Calculated properties

Rh2B (Pnnm), (001) surface, 9.4 Å film / HISS+SOC / density of states within about 0.2 eV of the Fermi level 0.456 states/eV per atom
PdHfSb (No. 62), (010)-oriented surface, thickness t = 6.5 Å / PBEsol / density of states within about 0.2 eV of the Fermi level 0.520 states/eV per atom